First-principles data

2H-SiC, hexagonal wurtzite as starting point / GFN1-xTB (tight binding) / energy relative to the C2 structure -485.4 meV/atom